At the r2SCAN level, Cs3Cm(PO4)2 [P-3m1] shows a sizes of spin moments (with spin-orbit coupling, Cm) of 6.25 μB.

At the r2SCAN level, Fe2Co8Ni [C2/m] shows a states at the Fermi level of 0.65 per eV per atom.

At the r²SCAN+U level, Na2CuP2O7 [C2/c] shows a formation energy of -2.26 eV per atom.

According to r²SCAN + SOC, Rb2SrAs2O7 [C2/c] has a valence spin splitting of 0.00 meV, a valence spin splitting coefficient α of 0.00 eV Å, a conduction spin splitting of 0.00 meV and a conduction spin splitting coefficient α of 0.00 eV Å.

At the r2SCAN level, Y6C2AsSe3 [C2/m] shows a permittivity at 633 nm (ε1) of 9.4 and a permittivity at 633 nm (ε2) of 5.8.

According to r2SCAN, V2AuSn [I4/mmm] has a largest spin moment within a sphere of 2.09 μB.

At the r2SCAN level, CaZnSi2N4 [I-4] shows a bulk over shear modulus of 2.07, a longitudinal sound speed of 8.29 km/s, a transverse sound speed of 4.49 km/s, a mean sound speed of 5.02 km/s, a Debye temperature of 667 K and a minimum lattice thermal conductivity of 1.9 W/(m K).

According to r2SCAN, Mg2Zr [Cmcm] has a plasma frequency of 4.22 eV, a rms Fermi velocity of 4.78 ×10⁵ m/s, a resistivity times mean free path of 14.3 ×10⁻¹⁶ Ω m², a lowest plasma frequency of 3.59 eV, a highest plasma frequency of 4.57 eV and a resistivity times mean free path along best axis of 12.3 ×10⁻¹⁶ Ω m².